compound	case	functional	remark	result
layer-doped Pca21 HfO$_2$ (La cation fraction 12.5%, adjacent cation planes parallel to the ab plane filled in succession, charge compensated by vacancies on 3.12% of the O sublattice)	stress-free, Hf28La4O62 cell, single domain, axis 1 the long one and 3 along the polarization as counted from fluorite	r²SCAN	not checked against measurements; the polar phase is strongly distorted	elastic tensor component C$_{11}$ 352 GPa; elastic tensor component C$_{22}$ 390 GPa; elastic tensor component C$_{33}$ 354 GPa; elastic tensor component C$_{23}$ 128 GPa; elastic tensor component C$_{13}$ 110 GPa; elastic tensor component C$_{12}$ 139 GPa
wurtzite GaN co-doped with Sr (25% of cation sites) and Si (25% of cation sites)	stress-free, one quasi-random Ga24Sr12Si12N48 cell, single domain	r²SCAN	not checked against measurements	elastic tensor component C$_{11}$ 212 GPa; elastic tensor component C$_{12}$ 104 GPa; elastic tensor component C$_{13}$ 77 GPa; elastic tensor component C$_{33}$ 225 GPa; elastic tensor component C$_{44}$ 60 GPa
polar orthorhombic (Pca21) Hf0.5Zr0.5O2 with N on 3.12% of the anion sites and F on 3.12% of the anion sites	stress-free, one quasi-random Hf16Zr16O60N2F2 cell, single domain, axis 1 the long one and 3 along the polarization as counted from fluorite	r²SCAN+rVV10	not checked against measurements	elastic tensor component C$_{11}$ 395 GPa; elastic tensor component C$_{22}$ 404 GPa; elastic tensor component C$_{33}$ 403 GPa; elastic tensor component C$_{23}$ 135 GPa; elastic tensor component C$_{13}$ 117 GPa; elastic tensor component C$_{12}$ 152 GPa
Pca2₁ Hf$_{0.5}$Zr$_{0.5}$O$_2$:N (3.12% anion-site substitution, 1.56% of O sites vacant for charge compensation)	(001) film at -2% biaxial strain, one quasi-random Hf16Zr16O61N2 cell, single domain, axis 1 the long one and 3 along the polarization as counted from fluorite	r²SCAN+rVV10	not checked against measurements	elastic tensor component C$_{11}$ 457 GPa; elastic tensor component C$_{22}$ 408 GPa; elastic tensor component C$_{33}$ 434 GPa; elastic tensor component C$_{23}$ 156 GPa; elastic tensor component C$_{13}$ 144 GPa; elastic tensor component C$_{12}$ 204 GPa